Calculated properties

| crystal | system | functional | remark | transition level above valence band of 4H-SiC (+2/+1) [eV] | transition level above valence band of 4H-SiC (+2/0) [eV] |
|---|---|---|---|---|---|
| an O vacancy near the interface of SiO2 on the polar faces of 4H-SiC | 4.0 Å into the amorphous SiO2 from interface 1, the Si face, (0001), of 4H-SiC against SiO2, at a site bonded to 2 Si | r2SCAN meta-GGA | one site in one model; one charge is only metastable; a nearby site is lower; a lower state of another sort isn't counted; the same calculation in HSE06 missed its lab check | -0.66 | -0.62 |